hybrid DFT (HSE06) predicts that tetragonal CoMgK<sub>2</sub>F<sub>6</sub> (No. 123) has a max abs(m) in Co atomic spheres of 2.63 μB.